## AgMnSe2 [P-3m1], (11-20)-oriented surface, 3.8 Å thick
PBEsol+DMFT results
largest lasting moment of a d shell in the paramagnet: 3.958 μB
largest instantaneous moment of a d shell: 4.082 μB

## HfMnSi [Pnma], As substituting for Si, 12.5% As
PBEsol+DMFT results
largest lasting moment of a d shell in the paramagnet: 1.689 μB
largest instantaneous moment of a d shell: 2.486 μB

## CrPt [P4/mmm], (101)-oriented surface, 8.7 Å thick
PBEsol+DMFT results
remark: not the ground state
largest lasting moment of a d shell in the paramagnet: 3.860 μB
largest instantaneous moment of a d shell: 4.032 μB

## Tl2MnCl2Br4 [I4/mmm]
PBEsol+DMFT results
largest lasting moment of a d shell in the paramagnet: 3.327 μB
largest instantaneous moment of a d shell: 3.535 μB